First-principles data

We ran r²SCAN on GdF3 in No. 176 and found that its shear modulus (VRH average) is 33.47 GPa, its isotropic Young's modulus in the Voigt–Reuss–Hill (VRH) scheme is 86.58 GPa, its elastic stiffness coefficient c11 is 89.48 GPa, its elastic stiffness coefficient c12 is 51.84 GPa, its elastic stiffness coefficient c13 is 47.97 GPa and its elastic stiffness coefficient c33 is 176.9 GPa.